Calculations on In2GaAl3N6 (space group Cm) (-2.4% isotropic strain within the (001) plane) with PBE yield a conduction-band effective mass of 0.20 m_e.

With PBE, we obtain for Cd2ZnSSe2 (space group I-4m2) a hole eff. mass (directional harmonic avg.) of 0.206 m_e, an arithmetic mean of the Voigt and Reuss shear moduli of 19.19 GPa, a Young's modulus (Voigt–Reuss–Hill average) of 51.18 GPa, an elastic stiffness c11 of 81.81 GPa and an elastic stiffness c12 of 27.10 GPa.

With GFN1-xTB (tight binding), we obtain for ordered WS0.25Se1.75 (space group P3m1) (+3.6% strain along [1-100], no Poisson relaxation) a computed band gap E_g of 0.93 eV.

With MACE-MPA-0 (machine-learned potential), we obtain for CsRbSnBr2Cl4 (space group I-4m2) ([100]–[001] shear strain: +1.5%) a strain energy of 0.137 meV atom⁻¹ and a shear stress of 0.084 GPa.